First-principles data

TaNi4Ir (space group F-43m) was studied in DFT (r2SCAN), where its formation energy equals -0.3 eV/atom.
Within DFT (r2SCAN), La8RhGa2 (space group C2/m) is found to have a formation energy of -0.4 eV/atom.
Rb2KIrF6 (space group C2/m, no. 12) was studied in DFT (r2SCAN), where its formation energy equals -2.5 eV/atom.
Within r2SCAN+rVV10, K3Sc2USe6 (space group C2/m, no. 12) is found to have a formation energy of -1.8 eV/atom.
LaNi2SnN (space group Cmcm, no. 63) was studied in DFT (r2SCAN), where its formation energy equals -0.6 eV/atom.
Pd5AgGa (space group P4/mmm, no. 123) was studied in DFT (r2SCAN), where its formation energy equals -0.2 eV/atom.
Sc6MnIn2 (space group P-62m, no. 189) was studied in DFT (r2SCAN), where its formation energy equals -0.3 eV/atom.
Y2Ga3 (space group Cmcm, no. 63) was studied in DFT (r2SCAN), where its formation energy equals -0.8 eV/atom.
Rb2CaMnBr6 (space group R-3) was studied in r2SCAN+U+rVV10, where its formation energy equals -1.9 eV/atom.
Within DFT (r2SCAN), K2Au (space group I4/mcm) is found to have a formation energy of -0.2 eV/atom.
Within r2SCAN+U, K3VSi2O7 (space group Cmcm) is found to have a formation energy of -2.7 eV/atom.
NaCdAs (space group Pnma, no. 62) was studied in DFT (r2SCAN), where its formation energy equals -0.5 eV/atom.